We ran r²SCAN on an H on metal at an O vacancy holding one H (charge +1) in amorphous InGaZnO4 (cooled at 3 K/ps) (remark: such values missed their lab check, which had only other elements; a learned potential made the glass; some sites include a lasting rearrangement of the glass) and found that its magnitude of the ²H NQCC C_Q, 24-site average is 0.057 MHz, its smallest absolute ²H quadrupole coupling constant C_Q among 24 sites is 0.028 MHz, its max abs(C_Q) for ²H over 24 sites is 0.100 MHz and its variability (1 SD) in the magnitude of the ²H QCC (C_Q) across 24 sites is 0.018 MHz.